First-principles data

Compound & System & Theory & Remark & E$_{int}$ at R = 1.8 Å [eV] & E$_{int}$ at R = 2 Å [eV] \\
\hline
rhenium–iridium neutral-atom pair in isolation & lowest-energy state found, with respect to the isolated atoms & scalar-relativistic r2SCAN & not checked against measurements; lacks spin-orbit coupling, which matters here & -0.277 & -3.402 \\